Computed values

Q: What does PBE give for CuNi2Ge2 (space group Pmma) (remark: doubtful: the result may have an error that comes from the set-up or the analysis)?
A: The mean distance from Ni to its 10 nearest neighbours is 2.510 Å.

Q: What does r2SCAN give for monoclinic Ni<sub>4</sub>SiGe<sub>3</sub> (space group Pm)?
A: The mean distance from Ni to its 10 nearest neighbours is 2.539 Å.

Q: What does PBEsol give for Pd2CoNiGe2Si2 (space group Pm) (1 + 1 superlattice)?
A: The mean distance from Ni to its 10 nearest neighbours is 2.605 Å and the mean distance from Co to its 10 nearest neighbours is 2.580 Å.